Simulation summary

Calculations on Cd3Hg3SSe5 (space group P3m1) with MACE-MPA-0+D3(BJ) (machine-learned potential) yield a ΔHf of -0.39 eV per atom. With PET-OMAD-S (machine-learned potential), we obtain for Mg₄TiN₄ (space group P4̄3m) a ΔHf of -0.68 eV per atom. With MACE-MPA-0 (machine-learned potential), we obtain for RhCu₂ (space group I4/mmm) a ΔHf of 0.06 eV per atom. With PBEsol+D3(BJ), we obtain for AgCu₂Sn (space group R3m) (remark: doubtful: it includes the strain energy of another functional's geometry) a ΔHf of 0.05 eV per atom. With PBE+D3(BJ), we obtain for a free-standing 2D crystal of CdHgBr₄ (remark: doubtful: it includes the strain energy of another functional's geometry) a ΔHf of -0.79 eV per atom. Calculations on Y₃ScO₆ (space group R3) with r²SCAN (remark: doubtful: it includes the strain energy of another functional's geometry) yield a ΔHf of -3.87 eV per atom. With r²SCAN, we obtain for Cd2Zn2S3Se (space group R3m) a ΔHf of -0.82 eV per atom. With DFT-LDA, we obtain for Mg₃Cd₃As₄ (space group P4̄2m) (remark: doubtful: it includes the strain energy of another functional's geometry) a ΔHf of -0.16 eV per atom.